According to MACE-MPA-0 (machine-learned potential), SrP$_3$ (space group No. 12) has a volume of 22.4 Å³/atom. At the HSE12 level, Y$_5$Ir$_2$ (space group No. 2) shows a density of states within about 0.4 eV of the Fermi level of 0.687 states/eV per atom. According to r²SCAN, the F$_{O}$ defect in dinickel orthosilicate (Ni$_2$SiO$_4$) (space group No. 227) (1 out of 16) has a net spin moment of the cell of 15 μB and a largest spin moment on one atom of 1.696 μB. At the r²SCAN level, the HfNb$_2$VN$_4$ (11$\bar{2}$0) surface (space group No. 156) (thickness t = 4.4 Å) shows a computed band gap of 0.00 eV. At the GGA-PBEsol level, the N$_{C}$ defect (site 5 of 5) in WTi$_2$Si$_2$C$_5$ (space group No. 160) (5% N-doped) (remark: doubtful: a reported test of magnetic order or of stability may not show what is said of it) shows a density of states within about 0.4 eV of the Fermi level of 0.211 states/eV per atom. At the r²SCAN level, a vanadium-on-Ge substitution in GeCu$_2$O$_4$ (space group No. 15) (1 out of 4) shows a lattice constant a of 7.896 Å, a lattice constant b of 7.892 Å, a lattice constant c of 6.293 Å, a mean distance from the doped site to its 4 nearest neighbours of 1.738 Å and a change in volume per atom of 0.662 %. At the PET-OMat-S (machine-learned potential) level, Ba$_4$Ni$_7$PtP$_{12}$ (space group No. 2) shows a bulk modulus of 77 GPa. At the r²SCAN level, the neutral Co$_{i}$ defect in SrCoAsO$_6$ (space group No. 149) (27-site supercell) shows a net spin moment of the cell of 3 μB and a largest spin moment on one atom of 0.765 μB. According to GGA-PBEsol, Hf3Ti2C2N3 (space group Imm2) (remark: without LO-TO splitting) has a highest zone-center phonon of 661 cm-1. According to GGA-PBEsol, the (10-10) surface of V3Cr3Ge2 (space group R32) (9.4 Å film) has a surface energy of 2.94 J/m2. At the GGA-PBEsol level, In$_5$Al (space group No. 69) shows a density of states within about 0.4 eV of the Fermi level of 0.434 states/eV per atom. At the r2SCAN+SOC level, Ti$_2$Se (space group No. 12) (remark: doubtful: it includes the strain energy of another functional's geometry) shows a formation energy of -0.90 eV/atom.